DFT results

Q: What does GGA-PBEsol give for Sr2LuNbO6 [C2/m]?
A: The transverse elastic wave velocity in the polycrystal is 3.326 km s⁻¹ and the θD^el is 462.4 K.

Q: What does HSE give for TlCu2InCl6 [R-3] (-0.75% uniaxial strain along [11-20])?
A: The theoretical band gap is 2.9 eV.

Q: What does HSE give for Ti3Sn [Pm-3m] (-1.2% biaxial strain in the (110) plane)?
A: The electronic density of states near the Fermi level (within about 0.2 eV) is 0.825 states/eV per atom, the strain-induced change in total energy is 4.321 meV per atom and the mean in-plane normal stress in the tension-positive convention is -3.271 GPa.

Task: estimate the r²SCAN result for Ir2PbB2 [I4/mmm] (at the lattice parameters of Ir2GaB2).
Answer: electronic density of states near the Fermi level (within about 0.2 eV) 0.348 states/eV per atom

Task: estimate the DFT-LDA result for Ru2PtNiAl4 [P4mm].
Answer: electronic density of states near the Fermi level (within about 0.2 eV) 0.430 states/eV per atom

Task: estimate the PET-OMAD-S (machine-learned potential) result for Pb5SnSe6 [P-3m1] (ε_[0001] = +1%, uniaxial).
Answer: strain-induced change in total energy 0.275 meV per atom and σ_uniaxial (tensile > 0) 0.304 GPa

Task: estimate the r2SCAN+D3(BJ) result for InGa2S4 [Pm].
Answer: electronic density of states near the Fermi level (within about 0.4 eV) 0.156 states/eV per atom

Task: estimate the RPA@PBEsol result for CrS2 [Fmm2] (remark: doubtful: it includes the strain energy of another functional's geometry).
Answer: E_form -0.8 eV/atom